Simulation summary

Calculations on hcp Ru asymmetric 64° GB (8 -9 1 12)/(3 2 -5 -18) with interstitial O (159 sites prescreened with a machine-learned potential, this one at rank 12 from the most stable, 0.8 solute atoms per square nanometre) with RPBE (remark: not checked against measurements; the solute changed the boundary's structure) yield a ΔE_seg (reference: solute at its most stable site in bulk Ru, negative = favourable) of -1.93 eV.